Calculated properties

TlCuZn14S16 (space group I-42m)
functional: r²SCANh
computed bandgap: 1.69 eV